Simulation summary

rutile TiO₂ with 3 Ga substituting for Ti and 1 Ga interstitial per 16 formula units, stress-free P1 cell, most stable atomic arrangement found, axes from the ideal rutile unit cell (a ≤ b) by PBEsol (remark: not checked against measurements; the rutile cell can't hold a distortion that may lower it; undoped rutile TiO2 comes out much too soft; includes local shifts around the defects) → average a-axis polar displacement of titanium atoms 0.012 Å, polar displacement parallel to b averaged over titanium sites 0.006 Å, average polar displacement of Ti along c 0.018 Å, ionic dipole moment per unit volume from formal charges 3.4 μC/cm²
the gas-phase dissociation BCl2(OMe)⁻ → BCl2 + OCH3⁻ by ωB97M-V//ωB97X-D3(BJ) (remark: not checked against measurements; the ion is at best metastable) → E_diss at 0 K 3.99 eV
amorphous indium zinc oxide with an atomic In:Zn ratio of 5:1, In atom (bonded to 6 O; 2.62 Å from the defect) at interstitial H (charge -1; as H on metal; nearest metals In at 1.8 Å, In at 2.6 Å, In at 2.7 Å, In at 3.0 Å and In at 3.1 Å) by LAK on r2SCAN geometries (remark: such values missed their lab check, which had only other elements; a learned potential made the glass; usually not the lowest form at this charge) → C_Q (e²qQ/h) of ¹¹⁵In -313 MHz
monoclinic As2Se3 (P21/c), interstitial P by r2SCAN+rVV10 with HSE06 band edges (remark: a lower state may be missing; a charge may not be stable) → ε(+1/0) − E_v 0.72 eV, E_c − ε(+1/0) 1.28 eV, ε(0/-1) − E_v 0.86 eV, E_c − ε(0/-1) 1.14 eV, ε(-1/-3) − E_v 1.71 eV, E_c − ε(-1/-3) 0.29 eV
Si(111) with each topmost Si atom capped by a single H, band of the torsion of CH3 bonded to N (mixed with the torsion of CH3 bonded to C; Hf-N stretch of N bonded to two C and Hf; one mode per cell) at the reacting site after the step Si-H* + Hf(NEtMe)4 → Si-Hf(NEtMe)3* + HNEtMe, 1.2 nm² surface cell by r2SCAN+rVV10 (remark: the product may have lower forms) → band position (harmonic approximation) 310 cm⁻¹, harmonic freq. (deuterated, H → D) 261 cm⁻¹
amorphous In-Zn oxide (In:Zn = 1:3), O atom (bonded to 3 Zn; 3.50 Å from the defect) at an O vacancy holding one H (charge -1; as H on metal; the missing O was bonded to 4 Zn; nearest metals Zn at 1.3 Å, Zn at 1.7 Å, Zn at 1.7 Å, Zn at 2.8 Å and In at 3.3 Å) by HSE06 on r2SCAN geometries (remark: such values missed their lab check; a learned potential made the glass; it may ionize in a larger cell; metals trap two of the electrons, and in HSE06 such forms are almost never as stable as charge +1; includes a lasting rearrangement of the glass) → ¹⁷O NMR quadrupolar coupling parameter C_Q 4.57 MHz
5-atom Ta nucleus on a W(110) substrate, most stable configuration found, no reaction with the surface by r2SCAN+rVV10 (remark: this method missed its lab check) → energy gain per atom on clustering of isolated adatoms (positive if clustering is favorable) 0.54 eV, detachment energy of one atom to an isolated adatom 0.61 eV, energy per atom relative to the bulk metal 0.37 eV, E_b/n relative to isolated gas-phase atoms (positive = bound) 7.93 eV, fragmentation energy into adsorbed clusters of 3 and 2 atoms 1.03 eV
amorphous SiO₂ surface bearing 4.1 OH groups per nm², reaction [C2H3O2]* + Ru(dmbd)(CO)3 → [C2H3O2]Ru(dmbd)(CO)2* + CO (Ru(dmbd)(CO)3 = tricarbonyl(2,3-dimethylbutadiene)ruthenium) at a full inhibitor layer of acetic acid (bound by AcOH + OH* → C2H3O2* + H2O; 3.4 per nm²), less one molecule per cell,, surface cell area 1.45 nm² by rev-vdW-DF2//r2SCAN+rVV10 (remark: not checked against measurements; an unconfirmed saddle; one patch of a glass that a learned potential made; the slab has a lower form) → E_TS − E(separated reactants) 1.08 eV, reaction barrier from the adsorbed state 1.73 eV
low-density a-InGaZnO₄ (ρ = 5.53 g/cm³), O atom (bonded to 1 In, 2 Ga and 1 Zn at 1.87 to 2.22 Å), defect-free quenched configuration #1 by r2SCAN with semicore states (remark: such values missed their lab check; a learned potential made the glass) → ¹⁷O NMR quadrupolar coupling parameter C_Q -2.67 MHz
bare Ru(0001), reaction [C2F3O2]* + HfCp(NMe2)3 → NMe2* + [C2F3O2]Hf(C5H5)(NMe2)2* (HfCp(NMe2)3 = (cyclopentadienyl)tris(dimethylamido)hafnium) at a full inhibitor layer of CF3COOH (bound by CF3COOH → C2O2F3* + ½ H2; 6.3 per nm²), 1.57 nm² cell by rev-vdW-DF2//r2SCAN+rVV10 (remark: not checked against measurements; a surface atom is drawn up, over an unknown barrier; from a constrained structure, not a true saddle; its electronic state is in doubt; the adsorbed precursor is ionized, so this holds only at about one per cell) → reaction barrier from the adsorbed state 8.75 eV
gas-phase reaction MoO2I2 → MoO2I + I by a collision-limit estimate on r2SCAN-D4//PBE0-D3(BJ) with Lindemann falloff (remark: not checked against measurements) → decadic logarithm of the maximum rate coefficient in s⁻¹ at 300 °C in 100 Pa of N₂ -11.4
dimerized (100) face of Si₀.₅Ge₀.₅ (2×1 reconstruction, every dimer atom singly H-terminated), reaction Si2H6 → SiH2(SiH3)* + H* (opening one of the surface's Si-Ge bonds), surface cell area 1.22 nm² by optB88-vdW//r2SCAN+rVV10 (remark: r2SCAN+rVV10 missed its lab check on barriers; one random arrangement of the alloy) → reaction barrier from the adsorbed state 1.88 eV, E_TS − E(separated reactants) 1.42 eV
(100) HfF₄ surface, reaction Hf(acac)2* + 2 F* → Hf vacancy + HfF2(acac)2(g) at a top Hf atom (originally bonded to 6 F), 1.52 nm² supercell by rev-vdW-DF2//r2SCAN+rVV10 (remark: not checked against measurements; a state may be metastable) → etch product desorption energy 3.27 eV
gaseous Ta(nPr)F4 by PBE0-D3(BJ) → molecular dipole moment 2.16 D, E_HOMO -8.75 eV, computed H-L gap 6.58 eV, E_ZPE 267.5 kJ mol⁻¹, absolute entropy at 298 K (standard state) 442 J/(mol K), calculated harmonic wavenumber of the strongest IR absorption band 649 cm⁻¹
C (Fd-3m), vacancy on C's site, charge +2 by r2SCAN (remark: a lower structure may have been missed; this charge state may not be the stable one) → distance from the vacancy site to its 4 nearest C neighbors 1.69 Å
N_ad on free-standing ML 2H-WS₂ by rev-vdW-DF2 (remark: the same atoms are lower as another defect; such values missed their lab check) → ε(+1/0) − E_v 0.29 eV, E_c − ε(+1/0) 1.57 eV, charge-state transition energy E(+1/0) on the absolute vacuum scale -5.63 eV, ε(0/-1) − E_v 1.13 eV, E_c − ε(0/-1) 0.74 eV, charge-state transition energy E(0/-1) on the absolute vacuum scale -4.80 eV
amorphous Al₂O₃ surface bearing 7.2 OH groups per nm², reaction O-H* + AlMe2(OiPr) → O-AlMe2* + iPrOH (AlMe2(OiPr) = isopropoxodimethylaluminium) at a full inhibitor layer of acetic acid (bound by AcOH + OH* → C2H3O2* + H2O; 5.4 per nm²), less one molecule per cell,, surface cell area 1.11 nm² by rev-vdW-DF2//r2SCAN+rVV10 (remark: not checked against measurements; one patch of a glass that a learned potential made; the reference layer relaxed to a lower form; the slab has a lower form) → E_TS − E(separated reactants) 0.35 eV, reaction barrier from the adsorbed state 1.74 eV, ΔE_TS, inhibited minus uninhibited surface, each at its best site 2.50 eV, reaction energy before product desorption, relative to the separated reactants -0.41 eV, ΔE, separated reactants → separated products -0.39 eV
intermediate structure of parallel bilayer MoS₂ halfway between the AbA BcB and AbA CaC configurations, stacking listed bottom to top, anions in uppercase, symmetric dual-gate doping, electronic temperature 300 K, fixed atomic positions by rev-vdW-DF2 (remark: not checked against measurements) → electronic free energy relative to AbA BcB stacking at a hole density of 3×10¹³ cm⁻² 17.36 meV per unit cell, electronic free energy relative to AbA BcB stacking at a hole density of 1×10¹³ cm⁻² 16.66 meV per unit cell, electronic free energy relative to AbA BcB stacking at a hole density of 0.3×10¹³ cm⁻² 16.35 meV per unit cell, electronic free energy relative to AbA BcB stacking with no carriers 16.21 meV per unit cell, electronic free energy vs. AbA BcB stacking at 0.3×10¹³ e⁻/cm² 16.23 meV per unit cell, electronic free energy vs. AbA BcB stacking at 1×10¹³ e⁻/cm² 16.24 meV per unit cell
short-circuited SrRuO₃/BaTiO₃/SrRuO₃ (001) capacitor with a tetragonal P4mm film and RuO₂-terminated electrodes, 17 cation planes thick, ending in BaO, cubic perovskite SrRuO3 strained to fit the film, abrupt single-domain model, with Pb in place of all the outermost cations at its top interface, polarized toward the top interface by LDA on r2SCAN+rVV10 geometries (remark: not checked against measurements; sensitive to spin; a band edge may be pinned at the Fermi level; sensitive to spin in the reference capacitor) → change in conduction band offset at the top electrode relative to the stoichiometric interface 0.04 eV
A-type La₂O₃, point defect C_O, 1a site coordinated by 6 La and 6 O, average neighbour distance 2.94 Å, with elemental reservoirs by rev-vdW-DF2 with HSE06 band edges (remark: not checked against measurements) → defect formation energy E^f for a mid-gap Fermi level 8.27 eV, equilibrium charge state for a mid-gap Fermi level 2 e
CHCHCHC/NiAl(110) with mixed Al/Ni termination by rev-vdW-DF2 → minimum bond length from adsorbed-species carbon to surface nickel 1.95 Å, minimum bond length from adsorbed-species carbon to surface aluminum 2.11 Å, r_max(C–C), adsorbate-internal bonds 1.44 Å, carbon–hydrogen bond length in the adsorbate 1.10 Å
a bilayer of WSSe (S-W-Se from the bottom) on WSe2 midway between AbA BcB and AbA CaC stacking, sites lettered from the bottom, anions in capitals, strained to a common lattice by rev-vdW-DF2 (remark: not checked against measurements) → change in electrostatic potential from the bottom vacuum to the top vacuum 636.7 mV
amorphous Ta₂O₅ surface bearing 4.7 OH groups per nm², HfCl4 adsorbed on a full inhibitor layer of bis(dimethylamino)dimethylsilane (bound by SiMe2(NMe2)2 + H* → SiC4H12N* + C2H7N; 3.1 per nm²), surface cell area 1.27 nm² by rev-vdW-DF2//r2SCAN+rVV10 (remark: not checked against measurements; one patch of a glass that a learned potential made; the slab has a lower form) → molecular adsorption energy (negative if bound) -0.39 eV
monoclinic HfO₂ (P2₁/c), (Hᵢ + Hᵢ) complex, defect charge 0, C1 point symmetry by PBEsol at r2SCAN's lattice → H-H bond distance at the defect site 0.771 Å
Pd9Si2 (Pnma) by optB88-vdW//rev-vdW-DF2 (remark: counts from a falsely ferromagnetic state of an element) → E_form -0.40 eV per atom
tetragonal SnZn₂O₄ (P4₁22), point defect Hf_Sn by r2SCAN → nearest-neighbour distance d_NN of Hf (neighbour: O), charge 0 2.02 Å, hafnium displacement from the lattice site in the 0 charge state 0.05 Å
GaN, point defect Cl_N, defect charge +2, conc. 1E20 cm-3, w/o free-carrier scattering, directional avg. by PBEsol (partly with r2SCAN force constants) + T-matrix and Boltzmann transport (remark: the same calculation in r2SCAN missed its lab check on dopants that give free carriers) → phonon thermal conductivity at 300 K with the defect's mass mismatch but unchanged force constants 213 W/(m·K)
Al(CH₃)₃I* + TaI₄* → Al(CH₃)₂I* + Ta(CH₃)I₄* on Al₃Ta(110) (Al termination) by rev-vdW-DF2 (remark: this method missed its lab check; only an estimate, as no saddle converged; further bonds break past the saddle) → barrier height from the separately adsorbed reactants 1.27 eV
amorphous multicomponent oxide with In, Ga and Zn cations in a mole ratio of 3:1:1, O atom (bonded to 3 In and 1 Ga; to 3 In and 1 Zn without the defect; 2.04 Å from the defect) at an O vacancy holding one H (charge +1; as H on metal; the missing O was bonded to 2 In and 1 Ga; nearest metals Ga at 1.6 Å, In at 2.2 Å, In at 2.6 Å, In at 3.2 Å and In at 3.6 Å) by r2SCAN (remark: such values missed their lab check; a learned potential made the glass) → ¹⁷O NMR quadrupolar coupling parameter C_Q -3.52 MHz, asymmetry η_Q of the quadrupole coupling tensor 0.66
gaseous SiCl3, name: silicon trichloride by binary-encounter-Bethe (BEB) theory on Hartree-Fock orbitals with an ωB97M-V threshold (remark: not checked against measurements) → total cross section for ionization by electron impact at 10 eV 0.108 Å², total cross section for ionization by electron impact at 12 eV 0.328 Å², total cross section for ionization by electron impact at 15 eV 1.29 Å², total cross section for ionization by electron impact at 20 eV 4.18 Å², total cross section for ionization by electron impact at 30 eV 8.10 Å², total cross section for ionization by electron impact at 50 eV 11.2 Å²
dissociation of aqueous [Si(C₃H₃O₄)(OH)₃(H₂O)] into [Si(C₃H₂O₄)(OH)₃]⁻, H⁺ and H₂O, ligand, in any protonation state: malonate by r2SCAN-D4/SMD//B3LYP-D4 with 12 explicit outer waters (remark: the same calculation in ωB97M-V/SMD missed its lab check; the method's mean absolute error on like measurements is 2.6 log units) → −log₁₀ K_a (T = 25 °C) -1.2
the gas-phase dissociative electron attachment e⁻ + Mo(C2H4)(CO) → Mo(CO)⁻ + C2H4 by PBE0-D3(BJ)//ωB97X-D3(BJ) (remark: not checked against measurements; a ground state's spin is unsure) → thermochemical threshold E_th(0 K) 0.92 eV